Simulation summary

Rb4Sn2Te9I in Cm, close pair | r2SCAN meta-GGA | d_min(I–I) 3.849 Å
Pt6Te7I in Pm, middle pair | r2SCAN meta-GGA | d_min(I–I) 4.002 Å
Bi6S11I in P1, middle pair | r²SCAN+D3(BJ) | d_min(I–I) 3.672 Å
Cu₁₀Sn₅Te₁₃I₂ in No. 8, middle impurity pair | r2SCAN meta-GGA | d_min(I–I) 5.452 Å
Mg2Pb4Se5I in P3m1, far pair | r2SCAN meta-GGA | d_min(I–I) 7.182 Å